β-Al2TiO5 (space group Cmcm) was studied in r²SCAN, where its average QTAIM atomic volume of Al equals 3.2 Å³, its average QTAIM atomic volume of Ti equals 7.0 Å³ and its average QTAIM atomic volume of O equals 13.5 Å³.

the Ti-Ni-Pt compound Ti2Ni9Pt (space group P4/mmm) was studied in r²SCAN, where its average QTAIM atomic volume of Ti equals 8.8 Å³, its average QTAIM atomic volume of Ni equals 11.6 Å³ and its average QTAIM atomic volume of Pt equals 16.6 Å³.

Within r2SCAN+rVV10, Na3Pa2ZrTe6 (sodium protactinium zirconium telluride) (space group C2/m) is found to have an average QTAIM atomic volume of Na of 9.9 Å³, an average QTAIM atomic volume of Pa of 23.9 Å³, an average QTAIM atomic volume of Zr of 17.7 Å³ and an average QTAIM atomic volume of Te of 44.5 Å³.

Within r²SCAN, Cs2Tl3OsO6 (space group C2/m) is found to have an average QTAIM atomic volume of Cs of 32.1 Å³, an average QTAIM atomic volume of Tl of 29.2 Å³, an average QTAIM atomic volume of Os of 9.8 Å³ and an average QTAIM atomic volume of O of 14.0 Å³.